| Crystal | Space group | Case | Theory | Mean transverse strain [%] |
|---|---|---|---|---|
| Te2Se | P63mc | +1.5% uniaxial strain along [0001] | HSE06+D3 | -0.149 |
| MnIrCoAl | P4/nmm | +0.8% uniaxial strain along [001] | DFT (PBEsol) | -0.289 |
| hexagonal Mn3Ge | - | uniaxial strain ε = +1.5% along [0001] | DFT (r2SCAN) | -0.264 |
| SnIn4Se8 | R3m | uniaxial strain ε = +3% along [1-100] | DFT (r2SCAN) | -0.968 |
| Mn6BGe2 | P-62m | uniaxial strain ε = +0.5% along [11-20] | DFT (r2SCAN) | -0.128 |
| Mo2NbSe4Te2 | P-6m2 | uniaxial strain ε = -0.8% along [11-20] | r2SCAN+D3(BJ) | 0.239 |
| InGaPSb | R3m | +1.5% uniaxial strain along [11-20] | DFT (r2SCAN) | -0.359 |
| NiLaO3 | R-3c | uniaxial strain ε = +1.2% along [1-100] | DFT (r2SCAN) | -0.469 |